Relaxed structures from a DFT study of the gas-phase ligand exchange Mo((CH3)3CN)2(N(CH3)2)2 + Al(CH3)3 → Mo((CH3)3CN)2(N(CH3)2)(CH3) + Al(N(CH3)2)(CH3)2

They can include metastable forms and fragments. Learned potentials proposed many of the starting structures.

A free molecule (11 C, 27 H, 1 Mo and 3 N atoms, singlet), relaxed in ωB97X-D3(BJ):
42
pbc="F F F"
Mo -0.556 0.943 0.226
C -1.532 2.316 -1.08
H -2.605 2.369 -0.833
H -1.435 2.006 -2.132
H -1.087 3.319 -0.972
C 3.02 -0.412 0.192
H 3.173 0.093 1.158
H 2.376 -1.288 0.361
H 3.998 -0.759 -0.181
C 2.365 0.546 -0.813
C 2.121 -0.161 -2.153
H 1.61 0.516 -2.854
H 1.485 -1.046 -2.006
H 3.072 -0.484 -2.606
C 3.247 1.786 -1.021
H 2.761 2.488 -1.715
H 4.228 1.503 -1.436
H 3.409 2.305 -0.063
N 1.1 0.984 -0.267
C -1.778 -1.956 -1.991
H -1.99 -2.979 -2.34
H -2.61 -1.302 -2.295
H -0.862 -1.597 -2.484
C -1.608 -1.925 -0.466
C -2.896 -2.398 0.225
H -3.139 -3.433 -0.064
H -3.74 -1.749 -0.056
H -2.78 -2.359 1.319
C -0.425 -2.803 -0.038
H 0.498 -2.471 -0.535
H -0.273 -2.736 1.05
H -0.605 -3.857 -0.304
N -1.356 -0.56 -0.061
C -1.822 1.033 2.938
H -1.407 0.398 3.744
H -2.359 1.874 3.414
H -2.549 0.439 2.367
N -0.77 1.527 2.064
C 0.231 2.301 2.781
H 0.703 1.699 3.582
H -0.229 3.189 3.253
H 1.016 2.643 2.093

The products' complex (1 Al, 15 C, 39 H, 1 Mo and 4 N atoms, singlet), relaxed in ωB97X-D3(BJ):
60
pbc="F F F"
Mo -0.292 0.242 0.321
C 3.507 0.12 1.59
H 3.73 0.41 0.552
H 3.367 -0.971 1.621
H 4.376 0.374 2.218
C 2.252 0.846 2.095
C 1.908 0.395 3.523
H 0.994 0.901 3.87
H 2.727 0.634 4.221
H 1.733 -0.692 3.551
C 2.468 2.367 2.058
H 2.735 2.694 1.042
H 1.548 2.89 2.359
H 3.278 2.661 2.744
N 1.149 0.524 1.224
C 0.361 3.448 -1.362
H 0.81 3.452 -0.358
H 0.861 4.211 -1.979
H -0.702 3.715 -1.263
C 0.504 2.059 -1.997
C 1.979 1.653 -2.078
H 2.416 1.616 -1.07
H 2.083 0.657 -2.535
H 2.547 2.375 -2.687
C -0.139 2.034 -3.39
H -1.206 2.297 -3.325
H 0.359 2.753 -4.061
H -0.06 1.03 -3.835
N -0.217 1.115 -1.16
C -2.973 -1.124 1.44
H -3.843 -1.784 1.277
H -2.267 -1.665 2.086
H -3.319 -0.233 1.989
N -2.341 -0.753 0.169
C -3.301 0.014 -0.638
H -3.618 0.935 -0.122
H -2.846 0.297 -1.595
H -4.208 -0.586 -0.842
C 1.222 -2.01 -1.083
H 0.962 -1.51 -2.024
H 1.409 -3.078 -1.296
H 2.153 -1.564 -0.695
N 0.125 -1.86 -0.119
C 0.452 -2.585 1.115
H 1.424 -2.256 1.517
H 0.49 -3.674 0.936
H -0.309 -2.405 1.888
Al -1.64 -2.268 -0.796
C -1.691 -1.975 -2.74
H -1.277 -0.996 -3.035
H -1.119 -2.751 -3.28
H -2.723 -2.021 -3.129
C -2.315 -3.988 -0.11
H -2.253 -4.107 0.985
H -1.763 -4.834 -0.557
H -3.375 -4.132 -0.387
C -1.396 1.592 1.604
H -1.455 1.161 2.618
H -0.862 2.551 1.685
H -2.415 1.799 1.251

The reactants' complex (1 Al, 15 C, 39 H, 1 Mo and 4 N atoms, singlet), relaxed in ωB97X-D3(BJ):
60
pbc="F F F"
Mo 0.004 -0.011 0.491
C -1.265 3.456 -0.28
H -1.763 4.33 -0.728
H -0.182 3.641 -0.269
H -1.611 3.351 0.76
C -1.592 2.189 -1.08
C -3.11 1.962 -1.12
H -3.344 1.026 -1.648
H -3.513 1.894 -0.098
H -3.611 2.797 -1.636
C -1.025 2.287 -2.503
H -1.264 1.378 -3.074
H -1.458 3.152 -3.03
H 0.069 2.405 -2.474
N -0.987 1.044 -0.432
C 1.702 2.845 2.322
H 0.806 3.28 1.856
H 1.398 2.352 3.258
H 2.403 3.659 2.566
C 2.361 1.831 1.377
C 2.753 2.495 0.051
H 3.465 3.318 0.221
H 3.228 1.761 -0.619
H 1.864 2.898 -0.455
C 3.596 1.208 2.045
H 4.054 0.458 1.383
H 4.349 1.981 2.269
H 3.315 0.712 2.986
N 1.413 0.769 1.116
C 1.23 -0.883 -2.064
H 0.371 -0.486 -2.619
H 1.952 -0.066 -1.893
H 1.715 -1.659 -2.676
N 0.768 -1.463 -0.788
C 1.885 -2.156 -0.118
H 2.174 -3.054 -0.69
H 2.759 -1.491 -0.021
H 1.578 -2.484 0.885
C -2.453 -0.817 2.017
H -2.889 -0.461 1.077
H -2.761 -1.867 2.162
H -2.86 -0.215 2.851
N -1.002 -0.718 1.975
C -0.382 -1.076 3.242
H 0.71 -0.978 3.179
H -0.622 -2.123 3.503
H -0.748 -0.426 4.058
Al -0.667 -2.848 -1.194
C 0.087 -3.872 -2.719
H 1.116 -4.243 -2.562
H -0.537 -4.77 -2.884
H 0.083 -3.315 -3.673
C -0.821 -3.913 0.476
H -0.902 -3.311 1.396
H 0.026 -4.61 0.613
H -1.731 -4.539 0.429
C -2.274 -1.799 -1.705
H -2.056 -1.022 -2.459
H -2.992 -2.497 -2.174
H -2.81 -1.306 -0.879
